First-principles data

Calculations on InGeTe2 in Imma with WC (remark: doubtful: it includes the strain energy of another functional's geometry) yield an energy relative to the R-3m order of 1.365 meV/atom.
Calculations on SnGeSe2 in Fd-3m, no. 227 with TPSSh (remark: doubtful: it includes the strain energy of another functional's geometry) yield an energy relative to the R-3m order of 0.139 meV/atom.
With optPBE-vdW, we obtain for Sc2AsSb in P4/mmm, no. 123 (P2/m site ordering, fraction of unlike pairs = 67%) (remark: doubtful: it includes the strain energy of another functional's geometry) an energy relative to the R-3m order of 45.79 meV/atom.
Calculations on InSbTe2 in Imma, no. 74 with PBEsol yield an energy relative to the R-3m order of 10.24 meV/atom.
Calculations on Ni2TeSe3 in Pm with r2SCAN+D3(BJ) (remark: doubtful: the cells may differ in a second way, such as a distortion that only some of them made, so their differences needn't come from the stated change) yield an energy relative to the R-3m order of -32.52 meV/atom.
Calculations on IrCo2PdGa4 in C2 with HSEsol (remark: doubtful: it includes the strain energy of another functional's geometry) yield an energy relative to the R-3m order of 0.985 meV/atom.
With BEEF-vdW, we obtain for La4AgZn2Al in C2 (remark: doubtful: it includes the strain energy of another functional's geometry) an energy relative to the R-3m order of -1.612 meV/atom.
With WC, we obtain for CaGeTe2 in Fd-3m, no. 227 (remark: doubtful: it includes the strain energy of another functional's geometry) an energy relative to the R-3m order of 1.509 meV/atom.
With PET-MAD-S 1.6 (machine-learned potential), we obtain for AgSn2Sb in P2/m, no. 10 (P2/m site ordering, fraction of unlike pairs = 67%) an energy relative to the R-3m order of 74.61 meV/atom.
Calculations on Ba4AgAu2Bi in R3m (R3m order with 50% unlike pairs) with PET-OMat-S (machine-learned potential) yield an energy relative to the R-3m order of -1.932 meV/atom.
Calculations on Zr3TaSe8 in P2/m, no. 10 with HSE06 (remark: doubtful: it includes the strain energy of another functional's geometry) yield an energy relative to the R-3m order of 2.147 meV/atom.
Calculations on CuInSe2 in Cmmm (P2/m order with 67% unlike pairs) with GAM (remark: doubtful: it includes the strain energy of another functional's geometry) yield an energy relative to the R-3m order of -34.33 meV/atom.
With HSE06, we obtain for LiYbTe2 in Fd-3m, no. 227 an energy relative to the R-3m order of 0.167 meV/atom.
With PET-OMAD-S (machine-learned potential), we obtain for CaZrN2 in Imma, no. 74 an energy relative to the R-3m order of 123.3 meV/atom.
With r²SCAN, we obtain for LaLuP2 in Imma, no. 74 an energy relative to the R-3m order of 36.33 meV/atom.
With PET-OMat-S (machine-learned potential), we obtain for CaHfN2 in R-3m (P2/m order) an energy relative to the R-3m order of 0.395 meV/atom.
With HSE06, we obtain for SrScS2 in Imma, no. 74 (P-1-type ordering) (remark: doubtful: it includes the strain energy of another functional's geometry) an energy relative to the R-3m order of 78.66 meV/atom.
With MACE-MPA-0 (machine-learned potential), we obtain for Na2BrI in R-3m, no. 166 (P2/m site ordering, fraction of unlike pairs = 50%) an energy relative to the R-3m order of 0.000 meV/atom.
Calculations on La2AsSb in Imma, no. 74 with OFR2 (remark: doubtful: it includes the strain energy of another functional's geometry) yield an energy relative to the R-3m order of 14.49 meV/atom.
With PBEsol, we obtain for Ba2PdS in P4/mmm, no. 123 an energy relative to the R-3m order of -19.98 meV/atom.
Calculations on ZrTi3S8 in C2/m with HSE03 (remark: doubtful: it includes the strain energy of another functional's geometry) yield an energy relative to the R-3m order of 0.042 meV/atom.
With vdW-DF, we obtain for Hf3ZrC2 in C2/m, no. 12 (remark: doubtful: it includes the strain energy of another functional's geometry) an energy relative to the R-3m order of 0.540 meV/atom.
With r²SCAN, we obtain for Ca2BiI in R-3m, no. 166 (P2/m site ordering, fraction of unlike pairs = 50%) an energy relative to the R-3m order of -0.019 meV/atom.
With RPA@r2SCAN, we obtain for La2PAs in P4/mmm, no. 123 (remark: doubtful: it includes the strain energy of another functional's geometry) an energy relative to the R-3m order of 6.986 meV/atom.